DFT results

- Si(100)-(2×1), with one F on each dimer atom, surface Si atom (bonded to F and 2 Si, and to F of the adsorbate; 1.4 Å below the adsorbate-free surface's top heavy atom; one of 2 alike) beside reacted XeF2 (split into Xe (with no bond to the surface) and 2 × F (on Si)), coverage 0.85 per nm²: r2SCAN ΔSCF on r2SCAN+rVV10 geometries (remark: its lab check passed, but had no case like this; other products may be lower) Si 2p3/2 XPS peak position on a binding-energy scale zeroed at the adsorbate-free surface's vacuum level and calibrated with one measured line 107.76 eV, binding energy offset of the silicon 2p3/2 photoemission peak from the substrate's own peak 2.22 eV, initial-state part of BE(Si 2p3/2) − BE(substrate Si 2p3/2) 1.27 eV, core-hole screening contribution to the Si 2p3/2 BE shift relative to the substrate signal 0.95 eV
- a-SiO₂ (4.1 OH/nm²), surface Si atom (bonded to H and 3 O; 3.5 Å below the adsorbate-free surface's top heavy atom) beside reacted BH3 (split into BH2 (on O) and H (on Si)), adsorption density 0.69 nm⁻²: PBEsol ΔSCF on r2SCAN+rVV10 geometries (remark: its lab check passed, but had no case like this; one small patch, and a learned potential made the glass; the surface is metastable, as it has a lower form; other products may be lower) Si 2p3/2 XPS peak position on a binding-energy scale zeroed at the adsorbate-free surface's vacuum level and calibrated with one measured line 108.16 eV, binding energy offset of the silicon 2p3/2 photoemission peak from the substrate's own peak -0.43 eV